First-principles data

[HSE06 on r²SCAN geometries] a-In-Ga-O (cation ratio In:Ga = 2:1), Ga atom (bonded to 4 O; 3.37 Å from the defect) at an O vacancy (charge 0; the missing O was bonded to 3 In and 1 Ga; nearest metals In at 1.7 Å, In at 2.0 Å, Ga at 2.2 Å, In at 2.7 Å and Ga at 3.3 Å) (remark: such values missed their lab check; a learned potential made the glass; includes a lasting rearrangement of the glass): nuclear quadrupole coupling constant C_Q of ⁷¹Ga = 26.9 MHz
[r²SCAN] amorphous phase of In-Ga-Zn-O with 5:1:3 cation stoichiometry, Ga atom (bonded to 4 O at 1.82 to 1.88 Å) (the higher in coupling of 2 such), melt-quench model no. 1, without defects (remark: such values missed their lab check; a learned potential made the glass): nuclear quadrupole coupling constant C_Q of ⁷¹Ga = 13.3 MHz, quadrupole asymmetry parameter η = 0.73
[LAK on r²SCAN geometries] a-InGaZnO4, Ga atom (bonded to 4 O; 2.93 Å from the defect) at interstitial H (charge -1; as a hydroxyl; nearest metals Ga at 2.4 Å, Ga at 2.5 Å, Ga at 2.7 Å, In at 2.8 Å and Ga at 2.9 Å) (remark: such values missed their lab check; a learned potential made the glass; it may ionize in a larger cell; metals trap two of the electrons, and in HSE06 such forms are almost never as stable as charge +1): nuclear quadrupole coupling constant C_Q of ⁷¹Ga = 14.2 MHz
[HSE06 on r²SCAN geometries] amorphous Ga2O3, Ga atom (with a share of the trapped electrons; neighbours O at 1.85, 1.90 and 1.90 Å; nearest metal Ga at 2.58 Å; 1.67 Å from the defect) at an O vacancy (charge 0; the missing O was bonded to 3 Ga; nearest metals Ga at 1.5 Å, Ga at 1.7 Å, Ga at 2.2 Å, Ga at 3.3 Å and Ga at 3.5 Å) (remark: such values missed their lab check; a learned potential made the glass): nuclear quadrupole coupling constant C_Q of ⁷¹Ga = 17.3 MHz, quadrupole asymmetry parameter η = 0.79
[LAK on r²SCAN geometries] amorphous phase of In-Ga-Zn-O with 2:1:3 cation stoichiometry, Ga atom (bonded to 4 O at 1.83 to 1.87 Å), melt-quench model no. 1, without defects (remark: such values missed their lab check; a learned potential made the glass): nuclear quadrupole coupling constant C_Q of ⁷¹Ga = 11.8 MHz
[LAK on r²SCAN geometries] a-In-Ga-O (cation ratio In:Ga = 1:1), Ga atom (bonded to 5 O; 3.30 Å from the defect) at interstitial H (charge -1; as H on metal; nearest metals In at 1.8 Å, Ga at 2.1 Å, In at 2.3 Å, Ga at 3.3 Å and In at 3.4 Å) (remark: such values missed their lab check; a learned potential made the glass; usually not the lowest form at this charge): nuclear quadrupole coupling constant C_Q of ⁷¹Ga = 17.1 MHz
[r²SCAN] amorphous phase of In-Ga-Zn-O with 4:1:1 cation stoichiometry, Ga atom (bonded to 4 O; to 5 O without the defect; 2.35 Å from the defect) at an O vacancy holding two H (charge 0; as two H on metals; the missing O was bonded to 3 In and 1 Ga; nearest metals In at 2.2 Å, In at 2.2 Å, In at 2.2 Å, Ga at 2.3 Å and In at 3.1 Å) (remark: such values missed their lab check; a learned potential made the glass): nuclear quadrupole coupling constant C_Q of ⁷¹Ga = 13.0 MHz, quadrupole asymmetry parameter η = 0.72
[r²SCAN] a-In-Ga-O (cation ratio In:Ga = 1:5), Ga atom (bonded to 5 O; 2.83 Å from the defect) at interstitial H (charge -1; as H on metal; nearest metals Ga at 1.5 Å, Ga at 2.8 Å, Ga at 3.1 Å, Ga at 3.3 Å and In at 3.4 Å) (remark: such values missed their lab check; a learned potential made the glass; usually not the lowest form at this charge): nuclear quadrupole coupling constant C_Q of ⁷¹Ga = 13.6 MHz, quadrupole asymmetry parameter η = 0.21